Simulation summary

Formula & Case & Theory & Remark & Reaction energy without zero-point or thermal corrections [eV] & Gibbs free energy of reaction at 200 °C and 1 bar partial pressure of each gas [eV] & Gibbs free energy of reaction at 300 °C and 1 bar partial pressure of each gas [eV] & Gibbs free energy of reaction at 400 °C and 1 bar partial pressure of each gas [eV] \\
\hline
reaction Ru(PhEt)(chd)(g) + 11 O2(g) → Ru(s) + C6H6(g) + 8 CO2(g) + 6 H2O(g) & PhEt: ethylbenzene, chd: 1,3-cyclohexadiene & rev-vdW-DF2 & this method missed its lab check, putting depositions too far uphill & -45.98 & -47.70 & -48.10 & -48.51 \\
the reaction TiF4(g) + 5/2 [AlI3]2(g) + 7/2 H2(g) → TiAl(s) + 4 AlFI2(g) + 7 HI(g) & - & optB88-vdW//rev-vdW-DF2 & this method missed its lab check, putting depositions too far uphill & 9.26 & 5.77 & 5.12 & 4.48 \\
reaction Co(iPr-dad)2(g) + 2 SiH2I2(g) → CoSi2(s) + 3 CH3CCH(g) + 2 CH3CN(g) + 1/2 C2H4(g) + 2 HCN(g) + 5 H2(g) + 4 HI(g) & iPr-dad: 1,4-diisopropyl-1,4-diazabutadiene & r2SCAN+rVV10//rev-vdW-DF2 & this method missed its lab check, putting depositions too far uphill & 15.40 & 3.93 & 1.94 & -0.07 \\
reaction Rh(EtCp)(chd)(g) + 35/2 H2(g) → Rh(s) + 13 CH4(g) & chd: 1,3-cyclohexadiene & r2SCAN+rVV10//rev-vdW-DF2 & this method missed its lab check, putting depositions too far uphill & -15.40 & -10.57 & -10.09 & -9.55 \\
the reaction CoCp2(g) + 13/4 Al(C2H5)3(g) → CoAl(s) + 9/4 Al(C2H5)2Cp(g) + 11/8 C2H4(g) + 13/4 C2H6(g) & - & optB88-vdW//rev-vdW-DF2 & this method missed its lab check, putting depositions too far uphill & -2.79 & -4.07 & -4.34 & -4.59 \\
reaction MoF6(g) + 7/2 SiH4(g) → MoSi2(s) + 3/2 SiF4(g) + 7 H2(g) & - & optB88-vdW//rev-vdW-DF2 & this method missed its lab check, putting depositions too far uphill & -7.54 & -9.59 & -9.98 & -10.39 \\
reaction Ni(CH2CHCH2)Cp(g) + 2 SiH3Cl(g) → NiSi(s) + 8/5 CpH(g) + SiCl2(g) + 16/5 H2(g) & - & rev-vdW-DF2 & this method missed its lab check, putting depositions too far uphill & -0.11 & -1.90 & -2.23 & -2.56 \\
the reaction MoOCl4(g) + 1/2 CH3CH(CH3)OH(g) → Mo(s) + 3/2 CO(g) + 4 HCl(g) & - & rev-vdW-DF2 & this method missed its lab check, putting depositions too far uphill & 3.86 & 0.71 & 0.15 & -0.41 \\
TiF4(g) + 3 SiH3CH3(g) → TiSi2(s) + SiF4(g) + 3 H2(g) + 3 CH4(g) & - & r2SCAN+rVV10//rev-vdW-DF2 & this method missed its lab check, putting depositions too far uphill & -2.40 & -3.52 & -3.76 & -4.00 \\
reaction Ti(N(CH3)2)2Cl2(g) + 11/3 Al(C2H5)3(g) → Al3Ti(s) + 2/3 AlCl3(g) + 2 CH3NCH2(g) + 11 C2H4(g) + 13/2 H2(g) & - & r2SCAN+rVV10//rev-vdW-DF2 & this method missed its lab check, putting depositions too far uphill & 13.70 & 2.33 & 0.36 & -1.60 \\
Co(CH2CHCH2)(CO)3(g) + 1/2 H2(g) → Co(s) + 3/2 C2H4(g) + 3 CO(g) & - & optB88-vdW//rev-vdW-DF2 & this method missed its lab check, putting depositions too far uphill & 2.63 & 0.36 & -0.09 & -0.52 \\
the reaction 4 [Al(N(CH3)2)3]2(g) + TaI5(g) → Al3Ta(s) + 5 Al(N(CH3)2)2I(g) + 7 HN(CH3)2(g) + 7 CH3NCH2(g) & - & RPBE//rev-vdW-DF2 & this method missed its lab check, putting depositions too far uphill & 8.74 & -4.11 & -6.59 & -9.04 \\
reaction 3 TiSi(s) + Si3H8(g) → 3 TiSi2(s) + 4 H2(g) & - & RPBE//rev-vdW-DF2 & not checked against measurements & -0.43 & -1.94 & -2.22 & -2.50 \\
the reaction 2 Ir(s) + B2H6(g) → 2 IrB(s) + 3 H2(g) & - & RPBE//rev-vdW-DF2 & not checked against measurements & -0.65 & -2.02 & -2.23 & -2.45 \\
reaction 5 TaF5(g) + 7/2 H2(g) + 6 NH3(g) → Ta5N6(s) + 25 HF(g) & - & optB88-vdW//rev-vdW-DF2 & this method missed its lab check, putting depositions too far uphill & 19.00 & 12.78 & 11.54 & 10.28 \\
reaction 5 Rh(acac)3(g) + 3 SiHCl3(g) + 21/2 H2(g) → Rh5Si3(s) + 15 CH3CCH(g) + 15 CH2CO(g) + 9 HCl(g) + 15 H2O(g) & acac: acetylacetonate & r2SCAN+rVV10//rev-vdW-DF2 & this method missed its lab check, putting depositions too far uphill & 51.63 & 19.07 & 12.79 & 6.59 \\
reaction IrCp(CO)2(g) + 5/6 O3(g) → Ir(s) + 5/6 CpH(g) + 17/6 CO(g) + 5/6 O2(g) & - & RPBE//rev-vdW-DF2 & this method missed its lab check, putting depositions too far uphill & -0.78 & -2.83 & -3.23 & -3.61 \\
reaction Ni(iPr-amd)2(g) + 2 SiH3CH3(g) → NiSi2(s) + 2 CH3CH(CH3)NC(CH3)NC(CH3)CH3(g) + 3 H2(g) + 2 CH4(g) & iPr-amd: N,N'-diisopropylacetamidinate & optB88-vdW//rev-vdW-DF2 & this method missed its lab check, putting depositions too far uphill & -0.72 & -3.59 & -4.12 & -4.65 \\
reaction 2 [AlCl3]2(g) + 1/2 [ScCl3]2(g) + 6 H2(g) → Al3Sc(s) + AlCl3(g) + 12 HCl(g) & - & r2SCAN+rVV10//rev-vdW-DF2 & this method missed its lab check, putting depositions too far uphill & 15.86 & 12.69 & 12.04 & 11.41 \\